Calculated properties

Within DFT-PBEsol, polar o-ZrO2 co-doped on the cation sublattice with Y (9.38%) and V (9.38%) (fully relaxed at zero stress, one Zr26Y3V3O64 special quasirandom structure, uniform switching path that exchanges the polar and spacer layers) (remark: not checked against measurements; the polar phase is strongly distorted) is found to have an activation barrier for ferroelectric switching of 23.0 meV per formula unit, an energy of the polarization-reversed state with respect to the starting state, for a fixed dopant arrangement of 11.5 meV per formula unit and a switched charge density along c divided by two (Ps) of 41.4 μC cm⁻².
Within r2SCAN+rVV10, vacancy-compensated Ho-doped Pca2₁ Hf0.5Zr0.5O2, Ho on 6.25% of cation sites and vacancies on 1.56% of O sites (fully relaxed at zero stress, one Hf15Zr15Ho2O63 special quasirandom structure, uniform switching path that exchanges the polar and spacer layers) (remark: not checked against measurements) is found to have an activation barrier for ferroelectric switching of 48.6 meV per formula unit, an energy of the polarization-reversed state with respect to the starting state, for a fixed dopant arrangement of 16.4 meV per formula unit and a switched charge density along c divided by two (Ps) of 48.8 μC cm⁻².
vacancy-compensated Ga-doped Pca2₁ ZrO2, Ga on 6.25% of cation sites and vacancies on 1.56% of O sites (uniform switching with polar-spacer interchange, (001) film, ε_biax = +1%, one quasirandom Zr30Ga2O63 cell) was studied in HSE06 on r2SCAN+rVV10 geometries (remark: not checked against measurements), where its activation barrier for ferroelectric switching equals 13.9 meV per formula unit.
polar orthorhombic (Pca2_1) ZrO2, Mg on 3.12% of cation sites, compensating O vacancies on 1.56% of O sites, uncompensated O vacancies on 3.12% of O sites (stress-free, one Zr31MgO61 SQS, homogeneous ferroelectric reversal along the tetragonal-mediated path) was studied in DFT (r2SCAN) (remark: not checked against measurements), where its activation barrier for ferroelectric switching equals 41.3 meV per formula unit, its energy of the polarization-reversed state with respect to the starting state, for a fixed dopant arrangement equals 19.2 meV per formula unit and its switched charge density along c divided by two (Ps) equals 47.7 μC cm⁻².